DFT results

When TcZr3Hf3Sb2 (space group P-62m, No. 189) is calculated with r2SCAN meta-GGA, the energy above competing phases is 21 meV/atom and the states at Fermi level is 0.86 per eV per atom.